[PBE+D3(BJ)] TiCl4 [P2/c, #13]: mean distance from Ti to its 6 nearest neighbours = 2.373 Å